Relaxed structures from a DFT study of Ni substituting for Al at the coincidence interface of Al3Sc(111) with two sheets of graphene

They can include metastable forms and reference structures, such as a clean host or a free molecule. Learned potentials proposed many of the starting structures, and made any amorphous part.

A periodic cell (Al80NiSc27), relaxed in r2SCAN+rVV10:
108
Lattice="12.2402 0 0 0 12.2402 0 0 0 12.2402" pbc="T T T"
Sc 4.068 0.009 0.009
Sc 8.176 0.009 0.009
Al 6.123 2.041 0.004
Sc 4.069 4.073 0.009
Sc 8.176 4.073 0.009
Al 2.039 6.114 0.008
Al 6.122 6.116 0.007
Al 10.206 6.115 0.008
Sc 0.003 8.161 0.001
Sc 4.079 8.161 0.004
Sc 8.167 8.161 0.004
Al 2.039 10.207 0.009
Al 6.123 10.206 0.007
Al 10.205 10.207 0.008
Al 1.961 2.041 0.082
Al 10.285 2.042 0.083
Al 6.123 0.003 2.041
Al 1.958 0.085 2.042
Al 10.286 0.085 2.041
Ni 0.002 2.041 2.041
Al 4.09 2.041 2.041
Al 8.155 2.04 2.041
Al 1.959 3.996 2.041
Al 10.287 3.997 2.04
Al 6.122 4.078 2.041
Al 0.002 6.114 2.041
Al 4.07 6.11 2.041
Al 8.175 6.11 2.041
Al 2.039 8.161 2.041
Al 6.122 8.161 2.041
Al 10.206 8.161 2.041
Al 0.002 10.209 2.041
Al 4.069 10.212 2.041
Al 8.175 10.212 2.041
Al 1.96 2.04 3.999
Al 10.284 2.041 4.001
Sc 4.069 0.009 4.073
Sc 8.176 0.008 4.073
Al 6.122 2.041 4.078
Sc 0.002 4.104 4.105
Sc 4.069 4.073 4.073
Sc 8.177 4.073 4.074
Al 2.04 6.115 4.074
Al 6.122 6.116 4.075
Al 10.206 6.115 4.074
Sc 0.002 8.161 4.081
Sc 4.078 8.161 4.078
Sc 8.166 8.161 4.078
Al 2.039 10.207 4.074
Al 6.122 10.206 4.075
Al 10.206 10.207 4.074
Sc 0.002 12.218 4.105
Al 2.039 0.008 6.115
Al 6.122 0.005 6.116
Al 10.205 0.007 6.115
Al 0.002 2.041 6.114
Al 4.069 2.041 6.11
Al 8.175 2.04 6.11
Al 2.039 4.074 6.116
Al 6.122 4.076 6.116
Al 10.206 4.074 6.116
Al 0.003 6.124 6.125
Al 4.082 6.117 6.118
Al 8.162 6.117 6.118
Al 2.045 8.161 6.121
Al 6.123 8.161 6.116
Al 10.2 8.161 6.121
Al 0.002 10.198 6.124
Al 4.082 10.204 6.118
Al 8.162 10.205 6.118
Sc 0.003 0.002 8.161
Sc 4.079 0.004 8.161
Sc 8.166 0.004 8.16
Al 2.039 2.041 8.161
Al 6.122 2.041 8.161
Al 10.206 2.041 8.161
Sc 0.002 4.08 8.161
Sc 4.079 4.078 8.162
Sc 8.166 4.078 8.161
Al 2.045 6.12 8.161
Al 6.122 6.116 8.162
Al 10.199 6.121 8.161
Sc 0.002 8.161 8.161
Sc 4.091 8.161 8.161
Sc 8.154 8.161 8.161
Al 2.045 10.201 8.161
Al 6.122 10.205 8.161
Al 10.2 10.201 8.161
Al 2.039 0.008 10.207
Al 6.123 0.006 10.206
Al 10.206 0.008 10.207
Al 0.003 2.041 10.208
Al 4.07 2.041 10.212
Al 8.175 2.041 10.212
Al 2.039 4.074 10.207
Al 6.123 4.077 10.206
Al 10.206 4.073 10.207
Al 0.003 6.124 10.198
Al 4.083 6.117 10.204
Al 8.162 6.117 10.204
Al 2.045 8.161 10.201
Al 6.122 8.161 10.206
Al 10.2 8.161 10.201
Al 0.002 10.198 10.197
Al 4.083 10.205 10.204
Al 8.163 10.205 10.204
Sc 0.003 4.104 12.217
Sc 0.003 12.218 12.217

A periodic cell (Al53C64NiSc18), relaxed in r2SCAN+rVV10 with the first 44 atoms held:
136
Lattice="8.6554 4.9972 0 -8.6554 4.9972 0 0 0 22.6063" pbc="T T T"
C -0.731 1.244 16.466
C 2.155 1.244 16.472
C -2.894 2.493 16.453
C -0.009 2.493 16.47
C 1.433 2.492 16.475
C 4.319 2.493 16.47
C -5.058 3.741 16.466
C -2.172 3.741 16.467
C -0.73 3.742 16.472
C 2.155 3.742 16.477
C 3.598 3.743 16.466
C 6.482 3.743 16.467
C -7.221 4.992 16.475
C -4.337 4.991 16.477
C -2.893 4.991 16.479
C -0.01 4.992 16.477
C 1.433 4.992 16.479
C 4.319 4.992 16.453
C 5.761 4.992 16.453
C 8.646 4.992 16.477
C -5.058 6.242 16.475
C -2.172 6.242 16.477
C -0.73 6.241 16.475
C 2.155 6.242 16.467
C 3.598 6.241 16.453
C 6.482 6.241 16.453
C -2.894 7.49 16.472
C -0.008 7.489 16.477
C 1.434 7.49 16.472
C 4.319 7.49 16.453
C -0.73 8.739 16.479
C 2.155 8.739 16.47
Al -2.2 2.061 20.087
Al 0.738 2.064 20.078
Al -6.503 4.604 20.078
Al -0.728 4.604 20.079
Al 5.04 4.607 20.087
Al -5.081 7.057 20.078
Al -2.149 7.057 20.079
Al 0.686 7.061 20.079
Al 3.625 7.058 20.087
Sc -3.615 4.575 20.22
Sc 2.155 4.575 20.22
Sc 7.925 4.575 20.22
Al -0.734 1.252 2.31
Sc 2.154 1.252 2.323
Al 3.589 3.747 2.321
Al -5.064 3.755 2.32
Al -2.179 3.754 2.303
Al 0.713 3.755 2.31
Al 6.483 3.758 2.311
Al 2.149 6.247 2.311
Al -3.623 6.255 2.32
Sc -0.736 6.257 2.308
Sc 5.031 6.25 2.308
Al 0.71 8.758 2.32
Sc -3.61 4.583 4.644
Al -2.187 2.091 4.668
Al 0.699 2.095 4.667
Al -0.74 4.596 4.667
Sc 2.146 4.579 4.676
Al 5.028 4.583 4.668
Sc 7.927 4.598 4.675
Al -2.185 7.091 4.676
Al 0.707 7.095 4.671
Al 3.586 7.092 4.674
Al -6.46 4.631 4.768
Al -5.079 7.025 4.773
Sc -0.754 2.938 6.987
Al -3.685 3.05 7.043
Sc 5.041 2.958 7.02
Ni -5.099 5.447 7.031
Al -2.316 5.421 7.045
Al 0.709 5.396 7.047
Al 3.555 5.409 7.046
Al 6.505 5.435 7.048
Sc 2.127 7.903 7.017
Al -0.741 7.966 7.047
Al 2.181 2.87 7.055
Al -7.879 5.427 7.053
Al -5.059 3.857 9.339
Sc -0.777 6.268 9.327
Sc 5.008 6.292 9.327
Sc 2.121 1.28 9.421
Al -3.698 6.211 9.354
Al -0.766 1.254 9.464
Al -2.207 3.78 9.473
Al 0.7 3.791 9.466
Al 3.544 3.808 9.474
Al 6.48 3.811 9.477
Al 2.11 6.234 9.477
Al 0.646 8.777 9.482
C 0.059 0.061 13.109
C -2.103 1.311 13.097
C 0.78 1.31 13.097
C 2.223 1.311 13.086
C -4.269 2.561 13.091
C -1.382 2.56 13.105
C 0.059 2.561 13.107
C 2.946 2.561 13.095
C 4.388 2.56 13.102
C -6.432 3.809 13.104
C -3.546 3.81 13.099
C -2.104 3.809 13.106
C 0.781 3.809 13.114
C 2.223 3.81 13.11
C 5.109 3.809 13.104
C 6.551 3.809 13.111
C -5.71 5.057 13.092
C -4.267 5.059 13.1
C -1.382 5.058 13.115
C 0.06 5.059 13.122
C 2.944 5.058 13.109
C 4.387 5.058 13.097
C 7.273 5.058 13.109
C -3.547 6.308 13.105
C -2.104 6.308 13.114
C 0.781 6.308 13.123
C 2.223 6.308 13.113
C 5.109 6.308 13.086
C -1.382 7.557 13.118
C 0.06 7.557 13.123
C 2.944 7.557 13.102
C 0.781 8.806 13.113
Al 0.732 0.43 22.523
Al -3.619 2.885 22.521
Al 2.154 2.886 22.523
Al -5.083 5.428 22.523
Al -2.151 5.431 22.519
Al 0.689 5.429 22.52
Al 3.614 5.425 22.524
Al 6.459 5.427 22.52
Al -0.732 7.89 22.524
Sc -0.731 2.917 22.582
Sc 5.036 2.915 22.59
Sc 2.152 7.917 22.59

A periodic cell (Al53C64NiSc18), relaxed in r2SCAN+rVV10 with the first 44 atoms held:
136
Lattice="8.6554 4.9972 0 -8.6554 4.9972 0 0 0 22.6063" pbc="T T T"
C -0.731 1.244 16.466
C 2.155 1.244 16.472
C -2.894 2.493 16.453
C -0.009 2.493 16.47
C 1.433 2.492 16.475
C 4.319 2.493 16.47
C -5.058 3.741 16.466
C -2.172 3.741 16.467
C -0.73 3.742 16.472
C 2.155 3.742 16.477
C 3.598 3.743 16.466
C 6.482 3.743 16.467
C -7.221 4.992 16.475
C -4.337 4.991 16.477
C -2.893 4.991 16.479
C -0.01 4.992 16.477
C 1.433 4.992 16.479
C 4.319 4.992 16.453
C 5.761 4.992 16.453
C 8.646 4.992 16.477
C -5.058 6.242 16.475
C -2.172 6.242 16.477
C -0.73 6.241 16.475
C 2.155 6.242 16.467
C 3.598 6.241 16.453
C 6.482 6.241 16.453
C -2.894 7.49 16.472
C -0.008 7.489 16.477
C 1.434 7.49 16.472
C 4.319 7.49 16.453
C -0.73 8.739 16.479
C 2.155 8.739 16.47
Al -2.2 2.061 20.087
Al 0.738 2.064 20.078
Al -6.503 4.604 20.078
Al -0.728 4.604 20.079
Al 5.04 4.607 20.087
Al -5.081 7.057 20.078
Al -2.149 7.057 20.079
Al 0.686 7.061 20.079
Al 3.625 7.058 20.087
Sc -3.615 4.575 20.22
Sc 2.155 4.575 20.22
Sc 7.925 4.575 20.22
Al -0.737 1.249 2.311
Sc 2.145 1.253 2.308
Al -5.058 3.758 2.311
Al -2.175 3.76 2.321
Al 0.705 3.755 2.319
Al 3.59 3.754 2.303
Al 6.482 3.754 2.31
Al -3.62 6.248 2.31
Sc -0.732 6.248 2.323
Al 2.147 6.255 2.32
Sc 5.034 6.256 2.308
Al 0.703 8.744 2.32
Sc 2.159 4.582 4.643
Al -2.179 2.097 4.671
Al 0.7 2.094 4.675
Al 3.582 2.09 4.668
Al -6.513 4.583 4.668
Sc -3.615 4.597 4.675
Al 5.029 4.595 4.667
Sc 7.915 4.579 4.676
Al -2.187 7.091 4.667
Al 3.585 7.09 4.675
Al -0.691 4.63 4.768
Al 0.69 7.024 4.772
Al 0.667 0.411 7.046
Sc -0.759 2.906 7.018
Sc 5.015 2.936 6.988
Al -3.628 2.967 7.047
Al 2.083 3.05 7.044
Al -5.036 5.434 7.048
Ni 0.671 5.446 7.03
Al 3.453 5.42 7.044
Al 6.478 5.395 7.047
Sc 2.154 7.954 7.018
Al -2.112 5.426 7.053
Al -0.706 7.866 7.054
Sc 2.121 1.292 9.325
Al 0.708 3.853 9.348
Al 2.069 6.208 9.349
Sc 4.991 6.266 9.327
Sc -0.766 6.274 9.418
Al -0.778 1.234 9.472
Al -5.062 3.809 9.47
Al -2.241 3.778 9.484
Al 3.559 3.778 9.464
Al 6.468 3.789 9.467
Al -3.651 6.252 9.475
Al 0.659 8.802 9.481
C -2.063 1.266 13.1
C 0.82 1.266 13.099
C -4.228 2.517 13.098
C -1.342 2.516 13.105
C 0.099 2.516 13.105
C 2.986 2.516 13.1
C -6.392 3.765 13.109
C -3.506 3.765 13.108
C -2.064 3.765 13.11
C 0.822 3.765 13.11
C 2.263 3.765 13.108
C 5.149 3.764 13.107
C -8.556 5.014 13.111
C -5.669 5.013 13.102
C -4.228 5.014 13.11
C -1.342 5.014 13.116
C 0.1 5.014 13.117
C 2.985 5.014 13.107
C 4.427 5.013 13.098
C 7.313 5.014 13.11
C -6.392 6.263 13.094
C -3.507 6.263 13.112
C -2.064 6.263 13.117
C 0.822 6.263 13.118
C 2.263 6.263 13.111
C 5.149 6.263 13.09
C -4.227 7.513 13.108
C -1.342 7.513 13.118
C 0.1 7.513 13.12
C 2.985 7.513 13.106
C -2.064 8.762 13.113
C 0.821 8.762 13.114
Al 0.729 0.428 22.523
Al -3.618 2.893 22.525
Al 2.151 2.884 22.52
Al -5.083 5.426 22.519
Al -2.153 5.427 22.523
Al 0.687 5.428 22.523
Al 3.619 5.431 22.519
Al 6.46 5.429 22.521
Al -0.732 7.883 22.523
Sc -0.733 2.92 22.59
Sc 5.038 2.916 22.582
Sc 2.15 7.912 22.589

A periodic cell (Al53C64NiSc18), relaxed in r2SCAN+rVV10 with the first 44 atoms held:
136
Lattice="8.6554 4.9972 0 -8.6554 4.9972 0 0 0 22.6063" pbc="T T T"
C -0.731 1.244 16.466
C 2.155 1.244 16.472
C -2.894 2.493 16.453
C -0.009 2.493 16.47
C 1.433 2.492 16.475
C 4.319 2.493 16.47
C -5.058 3.741 16.466
C -2.172 3.741 16.467
C -0.73 3.742 16.472
C 2.155 3.742 16.477
C 3.598 3.743 16.466
C 6.482 3.743 16.467
C -7.221 4.992 16.475
C -4.337 4.991 16.477
C -2.893 4.991 16.479
C -0.01 4.992 16.477
C 1.433 4.992 16.479
C 4.319 4.992 16.453
C 5.761 4.992 16.453
C 8.646 4.992 16.477
C -5.058 6.242 16.475
C -2.172 6.242 16.477
C -0.73 6.241 16.475
C 2.155 6.242 16.467
C 3.598 6.241 16.453
C 6.482 6.241 16.453
C -2.894 7.49 16.472
C -0.008 7.489 16.477
C 1.434 7.49 16.472
C 4.319 7.49 16.453
C -0.73 8.739 16.479
C 2.155 8.739 16.47
Al -2.2 2.061 20.087
Al 0.738 2.064 20.078
Al -6.503 4.604 20.078
Al -0.728 4.604 20.079
Al 5.04 4.607 20.087
Al -5.081 7.057 20.078
Al -2.149 7.057 20.079
Al 0.686 7.061 20.079
Al 3.625 7.058 20.087
Sc -3.615 4.575 20.22
Sc 2.155 4.575 20.22
Sc 7.925 4.575 20.22
Al -0.743 1.258 2.322
Sc 2.146 1.252 2.307
Al -5.062 3.752 2.32
Al -2.179 3.752 2.319
Al 0.714 3.757 2.309
Al 3.587 3.759 2.307
Al 6.481 3.758 2.309
Sc -0.731 6.25 2.308
Al -3.62 6.254 2.304
Al 2.158 6.256 2.322
Sc 5.036 6.257 2.321
Al 0.699 8.754 2.308
Sc -3.621 4.604 4.648
Al 0.699 2.09 4.671
Al 3.588 2.086 4.668
Al -6.506 4.582 4.672
Al -0.735 4.582 4.672
Sc 2.159 4.595 4.674
Al 5.034 4.582 4.663
Sc 7.908 4.594 4.674
Al -2.175 7.083 4.668
Al 0.714 7.087 4.669
Al -2.238 2.11 4.765
Al 3.652 7.107 4.767
Al 0.676 0.412 7.046
Ni -3.625 2.9 7.025
Sc -0.713 2.925 7.018
Sc 5.033 2.913 6.989
Al 2.169 2.954 7.049
Al -4.997 5.32 7.046
Al -2.252 5.317 7.048
Al 0.734 5.408 7.047
Sc 2.121 7.922 7.017
Al -0.76 7.953 7.049
Al 3.623 5.485 7.053
Al 6.441 5.483 7.053
Al -4.982 3.73 9.348
Sc -6.493 6.232 9.329
Sc -0.752 6.233 9.326
Al -2.257 3.73 9.361
Sc 5.033 6.239 9.411
Al -0.725 1.214 9.479
Al 0.743 3.753 9.482
Al 3.566 3.752 9.461
Al 6.497 3.752 9.47
Al -3.622 6.237 9.481
Al 2.133 6.212 9.486
Al 0.665 8.749 9.482
C 0.066 0.05 13.114
C -2.096 1.299 13.097
C 0.786 1.299 13.102
C 2.23 1.3 13.093
C -1.376 2.549 13.105
C 0.066 2.549 13.109
C 2.952 2.55 13.102
C 4.394 2.549 13.109
C -4.262 2.55 13.094
C -6.426 3.798 13.107
C -3.54 3.799 13.102
C -2.098 3.798 13.108
C 0.788 3.798 13.115
C 2.23 3.799 13.113
C 5.116 3.797 13.109
C 6.558 3.798 13.117
C -5.703 5.046 13.096
C -4.261 5.047 13.104
C -1.376 5.047 13.117
C 0.066 5.048 13.123
C 2.951 5.047 13.111
C 4.393 5.046 13.098
C 7.28 5.047 13.112
C -3.54 6.296 13.11
C -2.098 6.297 13.12
C 0.787 6.297 13.126
C 2.23 6.297 13.116
C 5.115 6.296 13.087
C -1.376 7.546 13.125
C 0.066 7.546 13.127
C 2.951 7.546 13.106
C 0.787 8.795 13.117
Al 0.727 0.429 22.523
Al -3.618 2.886 22.524
Al 2.152 2.887 22.519
Al -5.084 5.428 22.52
Al -2.151 5.429 22.519
Al 0.694 5.426 22.523
Al 3.617 5.429 22.523
Al 6.461 5.428 22.524
Al -0.733 7.885 22.52
Sc -0.734 2.915 22.589
Sc 5.038 2.916 22.581
Sc 2.154 7.913 22.589

A periodic cell (Al53C64NiSc18), relaxed in r2SCAN+rVV10 with the first 44 atoms held:
136
Lattice="8.6554 4.9972 0 -8.6554 4.9972 0 0 0 22.6063" pbc="T T T"
C -0.731 1.244 16.466
C 2.155 1.244 16.472
C -2.894 2.493 16.453
C -0.009 2.493 16.47
C 1.433 2.492 16.475
C 4.319 2.493 16.47
C -5.058 3.741 16.466
C -2.172 3.741 16.467
C -0.73 3.742 16.472
C 2.155 3.742 16.477
C 3.598 3.743 16.466
C 6.482 3.743 16.467
C -7.221 4.992 16.475
C -4.337 4.991 16.477
C -2.893 4.991 16.479
C -0.01 4.992 16.477
C 1.433 4.992 16.479
C 4.319 4.992 16.453
C 5.761 4.992 16.453
C 8.646 4.992 16.477
C -5.058 6.242 16.475
C -2.172 6.242 16.477
C -0.73 6.241 16.475
C 2.155 6.242 16.467
C 3.598 6.241 16.453
C 6.482 6.241 16.453
C -2.894 7.49 16.472
C -0.008 7.489 16.477
C 1.434 7.49 16.472
C 4.319 7.49 16.453
C -0.73 8.739 16.479
C 2.155 8.739 16.47
Al -2.2 2.061 20.087
Al 0.738 2.064 20.078
Al -6.503 4.604 20.078
Al -0.728 4.604 20.079
Al 5.04 4.607 20.087
Al -5.081 7.057 20.078
Al -2.149 7.057 20.079
Al 0.686 7.061 20.079
Al 3.625 7.058 20.087
Sc -3.615 4.575 20.22
Sc 2.155 4.575 20.22
Sc 7.925 4.575 20.22
Al -0.735 1.253 2.32
Sc 2.148 1.254 2.314
Al -5.063 3.753 2.318
Al -2.182 3.754 2.318
Al 0.712 3.754 2.319
Al 3.591 3.753 2.316
Al 6.479 3.754 2.315
Al -3.62 6.248 2.313
Sc -0.735 6.249 2.311
Al 2.151 6.249 2.314
Sc 5.038 6.251 2.315
Al 0.705 8.752 2.312
Al -2.183 2.088 4.687
Al 0.711 2.087 4.689
Al 3.591 2.09 4.681
Al -6.509 4.592 4.682
Sc -3.629 4.588 4.687
Al -0.736 4.591 4.686
Sc 2.155 4.588 4.688
Al 5.036 4.592 4.684
Sc 7.919 4.586 4.68
Al -2.185 7.084 4.672
Al 0.714 7.084 4.67
Al 3.594 7.086 4.681
Sc -0.738 2.927 7.043
Sc 5.039 2.924 7.023
Al -0.738 7.93 7.041
Sc 2.14 7.922 7.019
Al 0.672 0.425 7.098
Al -3.634 2.955 7.081
Al 2.159 2.954 7.08
Al -5.06 5.416 7.091
Al -2.213 5.416 7.072
Al 0.735 5.418 7.071
Al 3.582 5.414 7.092
Al 6.505 5.423 7.099
Ni -0.737 1.206 9.036
Sc 2.116 1.28 9.434
Al -2.198 3.787 9.44
Al 0.719 3.789 9.438
Al 6.565 3.866 9.428
Sc -0.739 6.293 9.368
Sc 5.058 6.277 9.432
Al 0.614 8.862 9.427
Al -5.049 3.785 9.505
Al 3.568 3.787 9.506
Al -3.628 6.243 9.513
Al 2.152 6.245 9.512
C 0.065 0.076 13.087
C -2.096 1.326 13.072
C 0.787 1.326 13.073
C 2.23 1.327 13.075
C -4.263 2.578 13.088
C -1.376 2.576 13.081
C 0.065 2.577 13.082
C 2.953 2.577 13.089
C 4.395 2.576 13.101
C -6.426 3.825 13.102
C -3.54 3.826 13.098
C -2.098 3.825 13.095
C 0.788 3.825 13.098
C 2.23 3.826 13.102
C 5.116 3.824 13.098
C 6.558 3.825 13.099
C -5.703 5.073 13.09
C -4.261 5.074 13.102
C -1.376 5.074 13.107
C 0.066 5.075 13.11
C 2.951 5.074 13.104
C 4.393 5.073 13.088
C 7.28 5.073 13.086
C -3.54 6.324 13.105
C -2.098 6.324 13.111
C 0.788 6.324 13.117
C 2.229 6.324 13.111
C 5.115 6.324 13.072
C -1.376 7.573 13.11
C 0.066 7.573 13.113
C 2.951 7.573 13.104
C 0.788 8.822 13.103
Al 0.732 0.432 22.521
Al -3.617 2.888 22.524
Al 2.151 2.887 22.523
Al -5.082 5.426 22.522
Al -2.152 5.427 22.521
Al 0.69 5.426 22.522
Al 3.618 5.427 22.522
Al 6.46 5.426 22.523
Al -0.732 7.884 22.522
Sc -0.732 2.916 22.594
Sc 5.037 2.915 22.586
Sc 2.154 7.912 22.586

A periodic cell (Al53C64NiSc18), relaxed in r2SCAN+rVV10 with the first 44 atoms held:
136
Lattice="8.6554 4.9972 0 -8.6554 4.9972 0 0 0 22.6063" pbc="T T T"
C -0.731 1.244 16.466
C 2.155 1.244 16.472
C -2.894 2.493 16.453
C -0.009 2.493 16.47
C 1.433 2.492 16.475
C 4.319 2.493 16.47
C -5.058 3.741 16.466
C -2.172 3.741 16.467
C -0.73 3.742 16.472
C 2.155 3.742 16.477
C 3.598 3.743 16.466
C 6.482 3.743 16.467
C -7.221 4.992 16.475
C -4.337 4.991 16.477
C -2.893 4.991 16.479
C -0.01 4.992 16.477
C 1.433 4.992 16.479
C 4.319 4.992 16.453
C 5.761 4.992 16.453
C 8.646 4.992 16.477
C -5.058 6.242 16.475
C -2.172 6.242 16.477
C -0.73 6.241 16.475
C 2.155 6.242 16.467
C 3.598 6.241 16.453
C 6.482 6.241 16.453
C -2.894 7.49 16.472
C -0.008 7.489 16.477
C 1.434 7.49 16.472
C 4.319 7.49 16.453
C -0.73 8.739 16.479
C 2.155 8.739 16.47
Al -2.2 2.061 20.087
Al 0.738 2.064 20.078
Al -6.503 4.604 20.078
Al -0.728 4.604 20.079
Al 5.04 4.607 20.087
Al -5.081 7.057 20.078
Al -2.149 7.057 20.079
Al 0.686 7.061 20.079
Al 3.625 7.058 20.087
Sc -3.615 4.575 20.22
Sc 2.155 4.575 20.22
Sc 7.925 4.575 20.22
Al -0.733 1.252 2.314
Sc 2.154 1.255 2.314
Al -5.06 3.755 2.315
Al -2.178 3.755 2.313
Al 0.709 3.754 2.317
Al 3.589 3.755 2.318
Al 6.483 3.754 2.32
Al 2.151 6.25 2.314
Al -3.618 6.251 2.32
Sc -0.735 6.252 2.314
Sc 5.037 6.25 2.312
Al 0.707 8.752 2.316
Al -2.17 2.088 4.67
Al 0.71 2.09 4.681
Al 3.589 2.089 4.686
Al -6.502 4.593 4.683
Sc -3.619 4.587 4.681
Al -0.736 4.593 4.683
Sc 2.144 4.589 4.687
Al 5.036 4.592 4.686
Sc 7.928 4.59 4.688
Al -2.171 7.085 4.689
Al 0.709 7.088 4.681
Al 3.588 7.085 4.672
Al -3.62 2.933 7.042
Sc -0.742 2.925 7.019
Sc 5.036 2.927 7.041
Sc 2.157 7.923 7.022
Al 0.7 0.418 7.092
Al 2.138 2.956 7.081
Al -5.032 5.426 7.099
Al -2.21 5.423 7.099
Al 0.713 5.417 7.091
Al 3.561 5.417 7.072
Al 6.508 5.418 7.071
Al -0.723 7.953 7.08
Ni -3.617 6.211 9.04
Sc 2.176 1.281 9.432
Al 3.575 3.786 9.431
Al 6.493 3.788 9.436
Al -4.969 3.87 9.421
Al -2.265 3.864 9.429
Sc -0.764 6.278 9.432
Sc 5.034 6.294 9.371
Al -0.732 1.246 9.508
Al 0.725 3.786 9.513
Al 2.145 6.243 9.511
Al 0.689 8.786 9.512
C 0.053 0.065 13.106
C -2.109 1.314 13.092
C 0.774 1.314 13.093
C 2.217 1.314 13.078
C -4.275 2.565 13.089
C -1.388 2.564 13.1
C 0.053 2.564 13.102
C 2.94 2.565 13.084
C 4.382 2.564 13.086
C -6.438 3.812 13.102
C -3.552 3.813 13.094
C -2.111 3.813 13.099
C 0.776 3.813 13.108
C 2.217 3.814 13.103
C 5.104 3.812 13.092
C 6.545 3.814 13.1
C -5.715 5.061 13.084
C -4.273 5.062 13.089
C -1.388 5.062 13.102
C 0.054 5.062 13.113
C 2.938 5.062 13.104
C 4.38 5.061 13.089
C 7.268 5.062 13.104
C -3.553 6.311 13.086
C -2.111 6.312 13.094
C 0.775 6.312 13.116
C 2.217 6.311 13.111
C 5.103 6.311 13.081
C -1.388 7.561 13.103
C 0.054 7.561 13.116
C 2.939 7.561 13.101
C 0.775 8.81 13.111
Al 0.735 0.431 22.521
Al -3.617 2.888 22.523
Al 2.155 2.887 22.523
Al -5.08 5.427 22.522
Al -2.152 5.429 22.521
Al 0.689 5.427 22.523
Al 3.619 5.427 22.521
Al 6.461 5.426 22.523
Al -0.733 7.885 22.523
Sc -0.73 2.916 22.586
Sc 5.039 2.916 22.594
Sc 2.152 7.913 22.585

A periodic cell (Al53C64NiSc18), relaxed in r2SCAN+rVV10 with the first 44 atoms held:
136
Lattice="8.6554 4.9972 0 -8.6554 4.9972 0 0 0 22.6063" pbc="T T T"
C -0.731 1.244 16.466
C 2.155 1.244 16.472
C -2.894 2.493 16.453
C -0.009 2.493 16.47
C 1.433 2.492 16.475
C 4.319 2.493 16.47
C -5.058 3.741 16.466
C -2.172 3.741 16.467
C -0.73 3.742 16.472
C 2.155 3.742 16.477
C 3.598 3.743 16.466
C 6.482 3.743 16.467
C -7.221 4.992 16.475
C -4.337 4.991 16.477
C -2.893 4.991 16.479
C -0.01 4.992 16.477
C 1.433 4.992 16.479
C 4.319 4.992 16.453
C 5.761 4.992 16.453
C 8.646 4.992 16.477
C -5.058 6.242 16.475
C -2.172 6.242 16.477
C -0.73 6.241 16.475
C 2.155 6.242 16.467
C 3.598 6.241 16.453
C 6.482 6.241 16.453
C -2.894 7.49 16.472
C -0.008 7.489 16.477
C 1.434 7.49 16.472
C 4.319 7.49 16.453
C -0.73 8.739 16.479
C 2.155 8.739 16.47
Al -2.2 2.061 20.087
Al 0.738 2.064 20.078
Al -6.503 4.604 20.078
Al -0.728 4.604 20.079
Al 5.04 4.607 20.087
Al -5.081 7.057 20.078
Al -2.149 7.057 20.079
Al 0.686 7.061 20.079
Al 3.625 7.058 20.087
Sc -3.615 4.575 20.22
Sc 2.155 4.575 20.22
Sc 7.925 4.575 20.22
Al -0.735 1.254 2.319
Sc 2.15 1.256 2.311
Al -5.061 3.755 2.315
Al -2.179 3.756 2.319
Al 0.71 3.757 2.32
Al 3.589 3.758 2.313
Al 6.479 3.755 2.318
Al -3.618 6.252 2.314
Sc -0.735 6.251 2.314
Al 2.151 6.254 2.317
Sc 5.038 6.255 2.315
Al 0.704 8.754 2.314
Al -2.181 2.09 4.686
Al 0.713 2.09 4.686
Al 3.592 2.1 4.672
Al -6.511 4.587 4.672
Sc -3.623 4.593 4.681
Al -0.734 4.596 4.686
Sc 2.153 4.598 4.687
Al 5.035 4.591 4.682
Sc 7.917 4.586 4.687
Al -2.174 7.085 4.685
Al 0.707 7.09 4.681
Al 3.598 7.09 4.684
Sc -0.737 2.93 7.036
Sc 5.028 2.925 7.023
Al -5.067 5.429 7.038
Sc 2.149 7.935 7.022
Al 0.683 0.409 7.068
Al -3.607 2.961 7.096
Al 2.156 2.964 7.069
Al -2.197 5.399 7.099
Al 0.734 5.426 7.077
Al 3.579 5.428 7.089
Al 6.49 5.405 7.077
Al -0.742 7.941 7.089
Ni -2.212 3.779 9.042
Al -0.727 1.25 9.431
Sc 2.172 1.253 9.368
Al -4.932 3.796 9.419
Al 0.729 3.768 9.439
Al -3.582 6.14 9.429
Sc -0.739 6.237 9.427
Sc 5.058 6.282 9.43
Al 3.567 3.781 9.499
Al 6.507 3.769 9.516
Al 2.161 6.239 9.516
Al 0.682 8.773 9.51
C 0.065 0.05 13.105
C -2.096 1.3 13.082
C 0.786 1.3 13.091
C 2.23 1.3 13.085
C 4.394 2.55 13.101
C -4.263 2.551 13.082
C -1.376 2.55 13.085
C 0.066 2.55 13.093
C 2.952 2.551 13.093
C -6.426 3.798 13.103
C -3.54 3.8 13.088
C -2.099 3.799 13.085
C 0.788 3.799 13.1
C 2.23 3.8 13.104
C 5.116 3.798 13.101
C 6.558 3.799 13.108
C -5.703 5.047 13.091
C -4.261 5.048 13.096
C -1.377 5.048 13.093
C 0.066 5.048 13.104
C 2.951 5.048 13.104
C 4.393 5.047 13.091
C 7.28 5.047 13.102
C -3.541 6.297 13.1
C -2.098 6.298 13.103
C 0.788 6.298 13.115
C 2.23 6.298 13.109
C 5.115 6.297 13.073
C -1.376 7.547 13.114
C 0.066 7.547 13.117
C 2.95 7.547 13.1
C 0.787 8.796 13.112
Al 0.732 0.432 22.521
Al -3.617 2.888 22.523
Al 2.152 2.887 22.522
Al -5.081 5.428 22.522
Al -2.152 5.428 22.521
Al 0.69 5.428 22.522
Al 3.618 5.429 22.522
Al 6.461 5.428 22.523
Al -0.733 7.884 22.523
Sc -0.731 2.916 22.594
Sc 5.039 2.917 22.586
Sc 2.152 7.914 22.586
